Computed values

Q: What does r2SCAN give for the (010) face of imiterite (Ag2HgS2) (15.7 Å thick film)?
A: The conduction band minimum below the vacuum level is 4.76 eV.